DFT results

GaS (space group C2/m), neutral vacant sulfur site (VS) (site 3 of 3), 36-atom supercell, S-rich conditions by LDA (remark: doubtful: it includes the strain energy of another functional's geometry) => formation energy 3.0 eV